At the ωB97X-D3(BJ) level, gaseous CoCp(C2Me2)(CO)⁻ (doublet, rearranged, anion of: (2-butyne)(carbonyl)(cyclopentadienyl)cobalt) shows a shortest Co-C distance of 1.908 Å.
At the ωB97X-D3(BJ) level, gaseous Co(vtms)(CO)2(NO) (name: dicarbonyl(nitrosyl)(vinyltrimethylsilane)cobalt) shows a shortest Co-C distance (center to ligand) of 1.832 Å, a longest Co-C distance (center to ligand) of 2.179 Å, a Co-N distance of 1.699 Å, a C-Co-C angle of 102 degrees, a C-Co-N angle of 114 degrees and a smallest C-Co-vtms angle of 104 degrees.